## amorphous Ga-Zn oxide (Ga:Zn = 1:2), Zn atom (bonded to 5 O; to 4 O without the defect; 2.61 Å from the defect) at interstitial H (charge +1; as a hydroxyl; nearest metals Ga at 2.4 Å, Zn at 2.5 Å, Zn at 2.6 Å, Zn at 2.8 Å and Ga at 2.9 Å)
LAK on r2SCAN geometries results
remark: such values missed their lab check; a learned potential made the glass; includes a lasting rearrangement of the glass; the sign means little, as η is near 1
QCC C_Q for Zn-67: 21.3 MHz

## amorphous In-Ga-Zn oxide (In:Ga:Zn = 2:3:1), Zn atom (bonded to 4 O; 2.84 Å from the defect) at an O vacancy holding one H (charge +1; as H on metal; the missing O was bonded to 1 In, 2 Ga and 1 Zn; nearest metals Ga at 1.8 Å, Zn at 2.2 Å, In at 2.4 Å, Ga at 3.1 Å and Zn at 3.5 Å)
r²SCAN results
remark: such values missed their lab check; a learned potential made the glass; includes a lasting rearrangement of the glass
QCC C_Q for Zn-67: -22.6 MHz
electric-field-gradient (EFG) asymmetry η: 0.39

## amorphous oxide with a metal composition of In:Ga:Zn = 1:2:1, Zn atom (bonded to 4 O at 1.93 to 1.98 Å) (the lower in coupling of 2 such), defect-free, melt-quenched sample 7
HSE06 on r2SCAN geometries results
remark: such values missed their lab check; a learned potential made the glass
QCC C_Q for Zn-67: -15.9 MHz

## amorphous gallium zinc oxide with an atomic Ga:Zn ratio of 1:5, Zn atom (bonded to 4 O at 1.94 to 2.15 Å), defect-free, melt-quenched sample 3
HSE06 on r2SCAN geometries results
remark: such values missed their lab check; a learned potential made the glass
QCC C_Q for Zn-67: 17.5 MHz

## amorphous In-Ga-Zn oxide (In:Ga:Zn = 3:1:2), Zn atom (bonded to 3 O and 1 H; to 4 O without the defect; 1.87 Å from the defect) at an O vacancy with one H 2.8 Å away (charge -1; as H on metal; the missing O was bonded to 2 In, 1 Ga and 1 Zn; the metals nearest to the vacant site are In at 1.5 Å, In at 2.1 Å, Zn at 2.2 Å, Ga at 2.2 Å and Ga at 3.4 Å)
LAK on r2SCAN geometries results
remark: such values missed their lab check; a learned potential made the glass; metals trap two of the electrons, and in HSE06 such forms are almost never as stable as charge +1
QCC C_Q for Zn-67: 35.4 MHz

## amorphous oxide with a metal composition of In:Ga:Zn = 1:1:2, Zn atom (bonded to 4 O; 3.64 Å from the defect) at an O vacancy holding one H (charge +1; as H on metal; the missing O was bonded to 2 Ga and 1 Zn; nearest metals Ga at 1.8 Å, Zn at 2.2 Å, Ga at 2.9 Å, Zn at 3.1 Å and Zn at 3.2 Å)
HSE06 on r2SCAN geometries results
remark: such values missed their lab check; a learned potential made the glass; includes a lasting rearrangement of the glass; the sign means little, as η is near 1
QCC C_Q for Zn-67: 9.5 MHz

## amorphous In-Zn oxide (In:Zn = 1:2), Zn atom (bonded to 4 O at 1.87 to 2.09 Å), defect-free, quenched sample 4
r²SCAN results
remark: such values missed their lab check; a learned potential made the glass
QCC C_Q for Zn-67: -23.0 MHz
electric-field-gradient (EFG) asymmetry η: 0.88

## amorphous In-Ga-Zn oxide (In:Ga:Zn = 3:1:1), Zn atom (bonded to 4 O; 2.40 Å from the defect) at interstitial H (charge +1; as a hydroxyl; nearest metals Zn at 2.4 Å, In at 2.6 Å, In at 2.7 Å, In at 2.8 Å and In at 3.4 Å)
r²SCAN results
remark: such values missed their lab check; a learned potential made the glass; the sign means little, as η is near 1
QCC C_Q for Zn-67: -13.0 MHz
electric-field-gradient (EFG) asymmetry η: 0.96

## amorphous In-Zn oxide (In:Zn = 1:3), Zn atom (bonded to 4 O; 3.00 Å from the defect) at interstitial H (charge +1; as a hydroxyl; nearest metals Zn at 2.4 Å, Zn at 2.4 Å, Zn at 2.5 Å, Zn at 2.5 Å and In at 3.0 Å)
r²SCAN results
remark: such values missed their lab check; a learned potential made the glass; includes a lasting rearrangement of the glass; the sign means little, as η is near 1
QCC C_Q for Zn-67: 24.9 MHz
electric-field-gradient (EFG) asymmetry η: 1

## amorphous gallium zinc oxide with an atomic Ga:Zn ratio of 1:1, Zn atom (bonded to 4 O at 1.91 to 2.11 Å), defect-free, melt-quenched sample 6
HSE06 on r2SCAN geometries results
remark: such values missed their lab check; a learned potential made the glass
QCC C_Q for Zn-67: -15.9 MHz

## amorphous oxide with a metal composition of In:Ga:Zn = 1:3:6, Zn atom (bonded to 5 O; 3.63 Å from the defect) at interstitial H (charge -1; as H on metal; nearest metals Zn at 1.7 Å, Ga at 1.7 Å, Zn at 2.5 Å, Zn at 2.9 Å and Zn at 3.1 Å)
r²SCAN results
remark: such values missed their lab check; a learned potential made the glass; usually not the lowest form at this charge
QCC C_Q for Zn-67: -21.4 MHz
electric-field-gradient (EFG) asymmetry η: 0.60

## amorphous oxide with a metal composition of In:Ga:Zn = 1:3:2, Zn atom (neighbours O at 1.94, 1.95 and 2.05 Å; H at 1.76 Å; nearest metal Zn at 2.62 Å; 1.76 Å from the defect) at an O vacancy holding two H (charge +2; as one H on metal and a hydroxyl; the missing O was bonded to 1 Ga and 3 Zn; nearest metals Zn at 1.8 Å, Zn at 1.9 Å, Ga at 2.2 Å, Zn at 2.9 Å and Ga at 3.3 Å)
r²SCAN results
remark: such values missed their lab check; a learned potential made the glass; the sign means little, as η is near 1
QCC C_Q for Zn-67: -16.7 MHz
electric-field-gradient (EFG) asymmetry η: 0.90

## amorphous indium zinc oxide with an atomic In:Zn ratio of 1:5, Zn atom (bonded to 4 O at 1.95 to 2.11 Å), defect-free, melt-quenched sample 4
r²SCAN results
remark: such values missed their lab check; a learned potential made the glass
QCC C_Q for Zn-67: 29.4 MHz
electric-field-gradient (EFG) asymmetry η: 0.64

## amorphous Ga-Zn oxide (Ga:Zn = 2:1), Zn atom (bonded to 4 O; 3.24 Å from the defect) at an O vacancy holding one H (charge +1; as H on metal; the missing O was bonded to 3 Ga; nearest metals Ga at 1.6 Å, Ga at 2.2 Å, Ga at 2.7 Å, Zn at 3.2 Å and Ga at 3.5 Å)
HSE06 on r2SCAN geometries results
remark: such values missed their lab check; a learned potential made the glass
QCC C_Q for Zn-67: 13.8 MHz

## amorphous oxide with a metal composition of In:Ga:Zn = 3:2:1, Zn atom (bonded to 5 O at 1.91 to 2.22 Å), defect-free, melt-quenched sample 5
HSE06 on r2SCAN geometries results
remark: such values missed their lab check; a learned potential made the glass
QCC C_Q for Zn-67: -14.7 MHz

## amorphous indium zinc oxide with an atomic In:Zn ratio of 2:1, Zn atom (bonded to 4 O; 3.00 Å from the defect) at interstitial H (charge -1; as H on metal; nearest metals In at 1.9 Å, In at 2.0 Å, Zn at 2.5 Å, Zn at 2.8 Å and In at 3.0 Å)
LAK on r2SCAN geometries results
remark: such values missed their lab check; a learned potential made the glass; usually not the lowest form at this charge
QCC C_Q for Zn-67: 32.9 MHz

## amorphous indium zinc oxide with an atomic In:Zn ratio of 5:1, Zn atom (bonded to 5 O at 1.98 to 2.49 Å), defect-free, melt-quenched sample 7
HSE06 on r2SCAN geometries results
remark: such values missed their lab check; a learned potential made the glass
QCC C_Q for Zn-67: -17.3 MHz

## amorphous oxide with a metal composition of In:Ga:Zn = 1:4:1, Zn atom (bonded to 5 O at 2.02 to 2.14 Å), defect-free, melt-quenched sample 5
r²SCAN results
remark: such values missed their lab check; a learned potential made the glass
QCC C_Q for Zn-67: 17.6 MHz
electric-field-gradient (EFG) asymmetry η: 0.68

## amorphous oxide with a metal composition of In:Ga:Zn = 2:1:2, Zn atom (neighbours O at 1.90, 1.95, 2.00 and 2.02 Å; nearest metal Zn at 3.06 Å; 2.7 Å from the defect) at an O vacancy (charge +2; the missing O was bonded to 1 In, 1 Ga and 1 Zn; nearest metals Zn at 2.7 Å, Zn at 2.7 Å, Ga at 2.8 Å, In at 3.1 Å and Ga at 3.6 Å)
LAK on r2SCAN geometries results
remark: such values missed their lab check; a learned potential made the glass; includes a lasting rearrangement of the glass; the sign means little, as η is near 1
QCC C_Q for Zn-67: 23.1 MHz
electric-field-gradient (EFG) asymmetry η: 0.93

## amorphous oxide with a metal composition of In:Ga:Zn = 5:1:6, Zn atom (bonded to 4 O at 1.96 to 2.03 Å), defect-free, melt-quenched sample 5
r²SCAN results
remark: such values missed their lab check; a learned potential made the glass
QCC C_Q for Zn-67: 16.0 MHz
electric-field-gradient (EFG) asymmetry η: 0.76

## InGaZnO$_{4}$ (amorphous, low density, 5.53 g/cm³), Zn atom (bonded to 4 O; 3.95 Å from the defect) at interstitial H (charge +1; as a hydroxyl; nearest metals Ga at 2.3 Å, Zn at 2.3 Å, Zn at 2.7 Å, Ga at 2.8 Å and In at 3.0 Å)
LAK on r2SCAN geometries results
remark: such values missed their lab check; a learned potential made the glass
QCC C_Q for Zn-67: -20.2 MHz

## amorphous In-Ga-Zn oxide (In:Ga:Zn = 1:1:4), Zn atom (bonded to 4 O; 2.71 Å from the defect) at an O vacancy with one H 4.2 Å away (charge -1; as H on metal; the missing O was bonded to 4 Zn; the metals nearest to the vacant site are Zn at 1.5 Å, Zn at 1.7 Å, In at 2.1 Å, Zn at 2.7 Å and Zn at 3.3 Å)
LAK on r2SCAN geometries results
remark: such values missed their lab check; a learned potential made the glass; it may ionize in a larger cell; metals trap two of the electrons, and in HSE06 such forms are almost never as stable as charge +1
QCC C_Q for Zn-67: 28.5 MHz

## amorphous oxide with a metal composition of In:Ga:Zn = 2:1:3, Zn atom (bonded to 4 O; 2.66 Å from the defect) at interstitial H (charge -1; as H on metal; nearest metals Zn at 1.7 Å, Zn at 1.7 Å, Zn at 2.6 Å, Zn at 2.7 Å and Zn at 3.0 Å)
r²SCAN results
remark: such values missed their lab check; a learned potential made the glass; usually not the lowest form at this charge; includes a lasting rearrangement of the glass
QCC C_Q for Zn-67: 30.3 MHz
electric-field-gradient (EFG) asymmetry η: 0.26

## amorphous In-Ga-Zn oxide (In:Ga:Zn = 5:1:3), Zn atom (bonded to 4 O; 3.33 Å from the defect) at interstitial H (charge -1; as a hydroxyl; nearest metals Zn at 2.4 Å, Zn at 2.5 Å, In at 2.7 Å, In at 3.0 Å and Zn at 3.1 Å)
LAK on r2SCAN geometries results
remark: such values missed their lab check; a learned potential made the glass; it may ionize in a larger cell; metals trap two of the electrons, and in HSE06 such forms are almost never as stable as charge +1; the sign means little, as η is near 1
QCC C_Q for Zn-67: -22.3 MHz